Computed values

Crystal & Symmetry & Case & Theory & Result \\
\hline
pyrochlore Lu$_{2}$Ti$_{2}$O$_{7}$ & Fd$\bar{3}$m & -0.5% [001] uniaxial strain & r²SCAN+rVV10+SOC & energy relative to the unstrained cell 0.282 meV/atom; uniaxial stress, positive in tension -1.604 GPa \\
rhombohedral ZnAlAsSe & R3m & (0001)-plane biaxial strain: -1.5%, cell clamped out of plane & GGA-PBEsol & energy relative to the unstrained cell 6.093 meV/atom; mean in-plane stress, positive in tension -2.672 GPa \\
InGa2N3 & I-4m2 & -1.5% uniaxial strain along [001] & SCAN+rVV10 & energy relative to the unstrained cell 1.337 meV/atom; uniaxial stress, positive in tension -2.138 GPa \\
trigonal Cd$_{6}$Zn$_{2}$SSe$_{7}$ & P3m1 & (0001)-plane biaxial strain: +4.5%, cell clamped out of plane & MACE-MPA-0 (machine-learned potential) & energy relative to the unstrained cell 32.17 meV/atom; mean in-plane stress, positive in tension 3.737 GPa \\
trigonal TiSi$_{4}$TaC$_{6}$ & P3m1 & (10$\bar{1}$0) plane strained biaxially by +1.2% & PET-OMAD-S (machine-learned potential) & energy relative to the unstrained cell 4.405 meV/atom; mean in-plane stress, positive in tension 5.042 GPa \\
Ga4AlP3As2 & R3m & +3% biaxial strain in the (10-10) plane & MACE-MPA-0+D3(BJ) (machine-learned potential) & energy relative to the unstrained cell 17.83 meV/atom; mean in-plane stress, positive in tension 4.353 GPa \\
4H-SiC & - & (11$\bar{2}$0) plane strained biaxially by -0.5% & GFN1-xTB (tight binding) & energy relative to the unstrained cell 0.811 meV/atom; mean in-plane stress, positive in tension -2.307 GPa \\
monoclinic InAl$_{3}$P$_{2}$Sb$_{2}$ & Cm & (001) plane strained biaxially by +1% & GGA-PBEsol & energy relative to the unstrained cell 1.703 meV/atom; mean in-plane stress, positive in tension 1.058 GPa \\
cubic BAs & F$\bar{4}$3m & uniaxially strained by +3% along [001], zero transverse strain & GGA-PBEsol & energy relative to the unstrained cell 10.25 meV/atom; uniaxial stress, positive in tension 8.002 GPa \\
rock-salt CaTe & - & (001) plane strained biaxially by -2.4% & PBEsol+D3(BJ) & energy relative to the unstrained cell 14.73 meV/atom; mean in-plane stress, positive in tension -3.372 GPa \\
rhombohedral Mg$_{2}$Hg$_{2}$ZnS$_{5}$ (magnesium mercury zinc sulfide) & R3m & (11$\bar{2}$0) plane strained biaxially by -0.75% & MACE-MPA-0 (machine-learned potential) & energy relative to the unstrained cell 0.748 meV/atom; mean in-plane stress, positive in tension -0.661 GPa \\
trigonal SrNiTeO$_{6}$ & P312 & (0001)-plane biaxial strain: +3.6%, cell clamped out of plane & r²SCAN+rVV10 & energy relative to the unstrained cell 34.11 meV/atom; mean in-plane stress, positive in tension 10.80 GPa \\
trigonal CdHg$_{5}$Te$_{6}$ (cadmium mercury telluride) & P3m1 & uniaxially strained by +1.6% along [0001], zero transverse strain & r²SCAN & energy relative to the unstrained cell 1.858 meV/atom; uniaxial stress, positive in tension 1.044 GPa \\
cubic SnGe$_{5}$N$_{8}$ & F$\bar{4}$3m & (001) plane strained biaxially by -0.8% & DFT-LDA & energy relative to the unstrained cell 1.519 meV/atom; mean in-plane stress, positive in tension -3.016 GPa \\
SiO2 & P6322 & +2.4% uniaxial strain along [0001] & PET-OMAD-S (machine-learned potential) & energy relative to the unstrained cell 5.911 meV/atom; uniaxial stress, positive in tension 5.011 GPa \\
RbCdSbBr3Cl3 & P1 & -1.6% uniaxial strain along [100] & r²SCAN & energy relative to the unstrained cell 0.349 meV/atom; uniaxial stress, positive in tension -0.206 GPa \\
SrHOI & P63mc & -1% biaxial strain in the (0001) plane & GGA-PBEsol & energy relative to the unstrained cell 1.113 meV/atom; mean in-plane stress, positive in tension -0.828 GPa \\
rhombohedral PbSnSSe & R3m & (0001) plane strained biaxially by +0.8% & SOGGA & energy relative to the unstrained cell 0.742 meV/atom; mean in-plane stress, positive in tension 0.610 GPa \\
Hf3TiRh2 & P4mm & -1.5% biaxial strain in the (001) plane & PET-OMAD-S (machine-learned potential) & energy relative to the unstrained cell 4.323 meV/atom; mean in-plane stress, positive in tension -2.531 GPa \\
Ga2CS & I-42d & -2.4% biaxial strain in the (100) plane & GGA-PBEsol & energy relative to the unstrained cell 10.72 meV/atom; mean in-plane stress, positive in tension -4.712 GPa \\
ZnTe (zinc telluride) & - & -1.6% [111] uniaxial strain & PBEsol+D3(BJ) & energy relative to the unstrained cell 1.849 meV/atom; uniaxial stress, positive in tension -1.353 GPa \\
tetragonal RbKCaH$_{4}$ (rubidium potassium calcium hydride) & I4mm & sheared by +3.6% between the [001] and [100] axes & revTPSS & energy relative to the unstrained cell 0.939 meV/atom; shear stress 0.440 GPa \\
tetragonal Zn$_{2}$SiO$_{4}$ & I$\bar{4}$2m & uniaxially strained by +1% along [001], zero transverse strain & MACE-MPA-0 (machine-learned potential) & energy relative to the unstrained cell 0.498 meV/atom; uniaxial stress, positive in tension 1.237 GPa \\
Ca3SiO & Imma & +1% biaxial strain in the (001) plane & r²SCAN & energy relative to the unstrained cell 1.888 meV/atom; mean in-plane stress, positive in tension 1.438 GPa \\
tetragonal CsZnTlF$_{4}$ (cesium zinc thallium fluoride) & I4mm & +2% [001] uniaxial strain & optB88-vdW & energy relative to the unstrained cell 0.966 meV/atom; uniaxial stress, positive in tension 0.830 GPa \\
trirutile MgBi$_{2}$O$_{6}$ & - & uniaxially strained by +3% along [001], zero transverse strain & AM05 & energy relative to the unstrained cell 8.680 meV/atom; uniaxial stress, positive in tension 7.500 GPa \\
CuInSe2 & P-4m2 & -1.5% biaxial strain in the (001) plane & r²SCAN & energy relative to the unstrained cell 2.299 meV/atom; mean in-plane stress, positive in tension -1.004 GPa \\
cubic intermetallic HfFeIrIn & F$\bar{4}$3m & (110) plane strained biaxially by +1.2% & PET-MAD-S 1.6 (machine-learned potential) & energy relative to the unstrained cell 4.906 meV/atom; mean in-plane stress, positive in tension 4.046 GPa \\
rhombohedral intermetallic Ni$_{5}$AuSn$_{6}$ & R$\bar{3}$ & (0001)-plane biaxial strain: -2.25%, cell clamped out of plane & SevenNet-l3i5 (machine-learned potential) & energy relative to the unstrained cell 15.23 meV/atom; mean in-plane stress, positive in tension -6.290 GPa \\
β-Cu$_{2}$HgI$_{4}$ & - & uniaxially strained by +3% along [001], zero transverse strain & MACE-MPA-0+D3(BJ) (machine-learned potential) & energy relative to the unstrained cell 2.122 meV/atom; uniaxial stress, positive in tension 0.683 GPa \\
hexagonal Mg$_{5}$ZnO$_{6}$ (magnesium zinc oxide) & P$\bar{6}$m2 & (11$\bar{2}$0) plane strained biaxially by +2% & rigid-ion Morse (force field) & energy relative to the unstrained cell 4.062 meV/atom; mean in-plane stress, positive in tension 2.933 GPa \\
tetragonal SrAgSCl & P4/nmm & +2.4% [001] uniaxial strain & GGA-PBEsol & energy relative to the unstrained cell 1.727 meV/atom; uniaxial stress, positive in tension 1.069 GPa \\